Calculated properties

PBE predicts that NbTaAl₂O₈ (Cm) ((001) biaxial strain, ε = -0.75%) has an a-axis length of 12.17 Å, a b-axis lattice constant of 3.773 Å, a length of lattice vector c of 6.550 Å, a ρ of 5.283 g/cm^3, a mean NN distance of 1.868 Å and a min. Al–1NN distance of 1.838 Å.